formula, space group, case, method, remark, result
In4K, "I4/mmm, tetragonal", geometry optimized at the r²SCAN level, r2SCAN + SOC, -, "resistivity–mean free path product for transport along a, constant-λ approximation 18.1 ×10⁻¹⁶ Ω m²; ρλ along the c axis at constant λ 66.0 ×10⁻¹⁶ Ω m²; ρλ product (constant mean free path, from the direction-averaged conductivity) 23.9 ×10⁻¹⁶ Ω m²"
ordered Mg0.5Zn0.5Ag, "Fm-3m, cubic", geometry optimized at the r²SCAN level, PBEsol, -, ρ₀λ figure of merit in the constant-mean-free-path approximation 8.77 ×10⁻¹⁶ Ω m²
Bi2Ni3Se2, "C2/m, monoclinic", "structure relaxed with r2SCAN, axes chosen so that a > b > c", LAK, -, "ρλ product (constant mean free path, from the direction-averaged conductivity) 22.7 ×10⁻¹⁶ Ω m²"
InMgLi2, "Fm-3m, cubic", -, PBEsol, not checked against measurements, ρ₀λ figure of merit in the constant-mean-free-path approximation 11.3 ×10⁻¹⁶ Ω m²
SrNiGe2, Cmcm, "r2SCAN structure, axes c < a < b", HSE06, -, "resistivity–mean free path product for transport along a, constant-λ approximation 14.8 ×10⁻¹⁶ Ω m²; product of bulk resistivity and electron mean free path for current along b, with constant mean free path 21.2 ×10⁻¹⁶ Ω m²; ρλ along the c axis at constant λ 10.6 ×10⁻¹⁶ Ω m²; ρλ product (constant mean free path, from the direction-averaged conductivity) 14.3 ×10⁻¹⁶ Ω m²"
Mo, -, -, TASK, not checked against measurements, ρ₀λ figure of merit in the constant-mean-free-path approximation 6.12 ×10⁻¹⁶ Ω m²
OsNb2B2, "P4/mnc, tetragonal", geometry optimized at the r²SCAN level, r2SCAN, -, "resistivity–mean free path product for transport along a, constant-λ approximation 18.2 ×10⁻¹⁶ Ω m²; ρλ along the c axis at constant λ 16.4 ×10⁻¹⁶ Ω m²; ρλ product (constant mean free path, from the direction-averaged conductivity) 17.6 ×10⁻¹⁶ Ω m²"
Ga2PdLi, "Fm-3m, cubic", geometry optimized at the r²SCAN level, r2SCAN, -, ρ₀λ figure of merit in the constant-mean-free-path approximation 11.4 ×10⁻¹⁶ Ω m²
Ni12BaB6, "R-3m, rhombohedral", geometry optimized at the r²SCAN level, r2SCAN + SOC, -, "resistivity–mean free path product for transport along a, constant-λ approximation 15.1 ×10⁻¹⁶ Ω m²; ρλ along the c axis at constant λ 18.9 ×10⁻¹⁶ Ω m²; ρλ product (constant mean free path, from the direction-averaged conductivity) 16.2 ×10⁻¹⁶ Ω m²"
CaAl4, "I4/mmm, tetragonal", -, LAK, not checked against measurements, "resistivity–mean free path product for transport along a, constant-λ approximation 15.8 ×10⁻¹⁶ Ω m²; ρλ along the c axis at constant λ 38.2 ×10⁻¹⁶ Ω m²; direction-averaged ρ₀λ product (constant mean free path approximation) 19.7 ×10⁻¹⁶ Ω m²"
AlSrSi, "P-6m2, hexagonal", geometry optimized at the r²SCAN level, HSE06, -, "resistivity–mean free path product for transport along a, constant-λ approximation 17.6 ×10⁻¹⁶ Ω m²; ρλ along the c axis at constant λ 26.9 ×10⁻¹⁶ Ω m²; ρλ product (constant mean free path, from the direction-averaged conductivity) 19.9 ×10⁻¹⁶ Ω m²"
Heusler Ni2HfAl, Fm-3m, -, r2SCAN, not checked against measurements, ρ₀λ figure of merit in the constant-mean-free-path approximation 9.46 ×10⁻¹⁶ Ω m²
HfCuGa, P63/mmc, r2SCAN structure, HSE06, the lattice has imaginary phonons at 295 K in one or more functionals, "resistivity–mean free path product for transport along a, constant-λ approximation 12.5 ×10⁻¹⁶ Ω m²; ρλ along the c axis at constant λ 9.82 ×10⁻¹⁶ Ω m²; ρλ product (constant mean free path, from the direction-averaged conductivity) 11.4 ×10⁻¹⁶ Ω m²"
D019 YAl3, -, geometry optimized at the r²SCAN level, HSE06, -, "resistivity–mean free path product for transport along a, constant-λ approximation 26.3 ×10⁻¹⁶ Ω m²; ρλ along the c axis at constant λ 10.8 ×10⁻¹⁶ Ω m²; ρλ product (constant mean free path, from the direction-averaged conductivity) 17.8 ×10⁻¹⁶ Ω m²"
Ni2Ga, P63/mmc, r2SCAN structure, PBEsol, the lattice has imaginary phonons at 295 K in one or more functionals, "resistivity–mean free path product for transport along a, constant-λ approximation 9.38 ×10⁻¹⁶ Ω m²; ρλ along the c axis at constant λ 23.8 ×10⁻¹⁶ Ω m²; ρλ product (constant mean free path, from the direction-averaged conductivity) 11.8 ×10⁻¹⁶ Ω m²"
Pd3B, Pnma, "r2SCAN structure, axes c < a < b", r2SCAN, -, "resistivity–mean free path product for transport along a, constant-λ approximation 18.7 ×10⁻¹⁶ Ω m²; product of bulk resistivity and electron mean free path for current along b, with constant mean free path 11.4 ×10⁻¹⁶ Ω m²; ρλ along the c axis at constant λ 11.3 ×10⁻¹⁶ Ω m²; ρλ product (constant mean free path, from the direction-averaged conductivity) 13.1 ×10⁻¹⁶ Ω m²"
Cu4Sc3Si4, "Immm, orthorhombic", "r²SCAN geometry, a < b < c setting", HSE06, -, "resistivity–mean free path product for transport along a, constant-λ approximation 21.5 ×10⁻¹⁶ Ω m²; product of bulk resistivity and electron mean free path for current along b, with constant mean free path 25.7 ×10⁻¹⁶ Ω m²; ρλ along the c axis at constant λ 51.9 ×10⁻¹⁶ Ω m²; ρλ product (constant mean free path, from the direction-averaged conductivity) 28.6 ×10⁻¹⁶ Ω m²"
La10Si8O3, "P6/mmm, hexagonal", geometry optimized at the r²SCAN level, r2SCAN + SOC, -, "resistivity–mean free path product for transport along a, constant-λ approximation 40.0 ×10⁻¹⁶ Ω m²; ρλ along the c axis at constant λ 32.6 ×10⁻¹⁶ Ω m²; ρλ product (constant mean free path, from the direction-averaged conductivity) 37.2 ×10⁻¹⁶ Ω m²"
Mg, Im-3m, -, r2SCAN + SOC, not checked against measurements; the lattice has imaginary phonons at 295 K in one or more functionals, ρ₀λ figure of merit in the constant-mean-free-path approximation 9.12 ×10⁻¹⁶ Ω m²
AlPt2, "Pnma, orthorhombic", "r2SCAN cell and atomic positions, with c > a > b", r2SCAN, -, "resistivity–mean free path product for transport along a, constant-λ approximation 23.9 ×10⁻¹⁶ Ω m²; product of bulk resistivity and electron mean free path for current along b, with constant mean free path 14.6 ×10⁻¹⁶ Ω m²; ρλ along the c axis at constant λ 12.3 ×10⁻¹⁶ Ω m²; ρλ product (constant mean free path, from the direction-averaged conductivity) 15.7 ×10⁻¹⁶ Ω m²"
Pd3Ca2Ge, "R-3m, rhombohedral", -, TASK, not checked against measurements, "resistivity–mean free path product for transport along a, constant-λ approximation 25.5 ×10⁻¹⁶ Ω m²; ρλ along the c axis at constant λ 14.4 ×10⁻¹⁶ Ω m²; direction-averaged ρ₀λ product (constant mean free path approximation) 20.3 ×10⁻¹⁶ Ω m²"
C49 ZrSi2, -, -, HSE06, not checked against measurements, "resistivity–mean free path product for transport along a, constant-λ approximation 21.9 ×10⁻¹⁶ Ω m²; product of bulk resistivity and electron mean free path for current along b, with constant mean free path 41.8 ×10⁻¹⁶ Ω m²; ρλ along the c axis at constant λ 18.3 ×10⁻¹⁶ Ω m²; direction-averaged ρ₀λ product (constant mean free path approximation) 24.2 ×10⁻¹⁶ Ω m²"
shandite-type Sn2Ni3S2, "R-3m, rhombohedral", geometry optimized at the r²SCAN level, r2SCAN + SOC, -, "resistivity–mean free path product for transport along a, constant-λ approximation 16.6 ×10⁻¹⁶ Ω m²; ρλ along the c axis at constant λ 32.5 ×10⁻¹⁶ Ω m²; ρλ product (constant mean free path, from the direction-averaged conductivity) 19.8 ×10⁻¹⁶ Ω m²"
CaPt2, P63/mmc, r2SCAN structure, r2SCAN, -, "resistivity–mean free path product for transport along a, constant-λ approximation 20.0 ×10⁻¹⁶ Ω m²; ρλ along the c axis at constant λ 23.8 ×10⁻¹⁶ Ω m²; ρλ product (constant mean free path, from the direction-averaged conductivity) 21.1 ×10⁻¹⁶ Ω m²"